When Si self-diffusion along the Σ3 (111)[1-10] symmetric tilt grain boundary in diamond-cubic Si (charge 0) is calculated with GGA-PBEsol (remark: not checked against measurements), the migration barrier of the Si vacancy (along [1-10]) is 0.12 eV and the migration barrier of the Si vacancy (along [11-2]) is 0.12 eV.